First-principles data

a-SiO2 terminated by OH at an areal density of 4.1 nm⁻², band of the Hf-O stretch of OH bonded to Hf (one mode per cell) at the reacting site after the step (O)2HfCl2* + H2O → (O)2HfCl(OH)* + HCl (earlier: HfCl4 binds at O-H and loses Cl as HCl, then the grafted group loses Cl as HCl to another O-H), 1.5 nm² cell by DFT-PBEsol (remark: not checked against measurements; one small patch, and a learned potential made the glass; the product may have lower forms; less sure, as it couples to atoms that were held) → integrated IR absorption intensity per cell, polarised along the surface normal 100 km/mol